Simulation summary

double perovskite Ba2InTaO6, Co on the Ta site, in the growth limit that most favours this defect
functional: r2SCAN with HSE06 band edges
formation energy (E_F = E_g/2): -0.37 eV

BaAl4O7 (No. 31), Co on the Al site, Wyckoff site 4b, x = 0.25, y = 0.18, z = 0.47, growth conditions minimizing the defect formation energy
functional: r2SCAN with HSE06 band edges
formation energy (E_F = E_g/2): 0.71 eV